| crystal | symmetry | system | functional | mean outward displacement of first-shell atoms from the defect site [angstrom] | maximum host-atom displacement Δr$_{max}$ [angstrom] |
|---|---|---|---|---|---|
| ruthenium nickel silicide RuNiSi$_2$ | Pmn2$_1$ | neutral V$_\text{Ru}$ center, 32 atoms/cell | PBE | -0.106 | 0.175 |
| bridgmanite (magnesium metasilicate) | - | neutral V$_\text{Si}$ center, 40 atoms/cell | LDA | 0.153 | 0.297 |
| AlGa$_2$AsSb$_2$ | Cm | neutral As$_\text{Sb}$ center (site 1 of 4), 36 atoms/cell | PBE | -0.127 | 0.154 |
| magnesium zinc oxide MgZn$_3$O$_4$ | P3m1 | neutral V$_\text{Zn}$ center (site 1 of 3), 32 atoms/cell | r²SCAN | 0.181 | 0.257 |
| zinc blende cadmium(II) sulfide | - | neutral V$_\text{Cd}$ center, 32 atoms/cell | PBE | -0.073 | 0.073 |
| ZnS | Cm | neutral S vacancy (site 3 of 5), 30-atom cell | PBEsol | -0.265 | 0.530 |
| lead palladium arsenide PbPd$_2$As$_2$ | P4/nmm | neutral Pb$_\text{Pd}$ center (5-fold site), 30 atoms/cell | PBE | 0.294 | 0.310 |
| barium gold oxide BaAu$_2$O$_4$ | I4$_1$/a | neutral V$_\text{Au}$ center, 28 atoms/cell | LDA | 0.165 | 0.252 |